First-principles data

When Zn5Be2S7 in R3m is calculated with r2SCAN+rVV10, the formation energy is -1.1 eV/atom.

We ran SevenNet-l3i5 (machine-learned potential) on AgNi in P4/mmm and found that its formation energy is 0.3 eV/atom.

We ran r2SCAN+rVV10 on MoSnSSe3 in Pm and found that its formation energy is -0.4 eV/atom.

When NiPtMoV in Pmmm is calculated with WC (remark: doubtful: it includes the strain energy of another functional's geometry), the formation energy is -0.3 eV/atom.